Calculations on Cl on S's site in Rb2Ag4S3 in C2/m (site 4i at 0.36 0 0.46, in the growth that favours it most) with r²SCAN with HSE06 band edges yield an E_f(q = +1, EF = E_VBM) of 0.59 eV, an E_f(q = 0, EF = E_VBM) of 1.51 eV and an E_f(q = -1, EF = E_VBM) of 2.59 eV. Calculations on the (10-14) surface of NaGdSe2 in R-3m (ending in NaGdSe2 over NaGdSe2, from the bulk band edges) with HSE yield an ionization potential of 5.56 eV.